Calculated properties

[r2SCAN] Mg2Cd [Fm-3m]: average volume per atom = 25.0 A^3/atom